Simulation summary

r2SCAN+rVV10 predicts that a free-standing (0001) film of 7 cation layers cut from α (corundum, R-3c) Al2O3 (indexed on a 4.8 × 4.8 × 13.0 Å cell, 2×2 cell, bare, doped with 1 Sc for Al per 78 Å² cell, dopants in the middle layers) (remark: not checked against measurements) has a solution energy (taking up bixbyite Sc2O3 and giving off corundum) of 1.052 eV per Sc and a magnitude of the change on doping in the vacuum-level step of 0.16 eV.
r2SCAN on r2SCAN+rVV10 geometries predicts that an isolated slab with 6 metal-atom layers built from bulk P21/c ZrO₂ in the (-111) orientation (bare, doped with 2 Sc for Zr and 1 O vacancy per 44 Å² cell, dopants in the outermost cation layer) (remark: not checked against measurements) has a solution energy (taking up bixbyite Sc2O3 and giving off monoclinic ZrO2) of 0.149 eV per Sc and a change on doping in the vacuum-level step (face near the dopants minus far face) of -0.73 eV.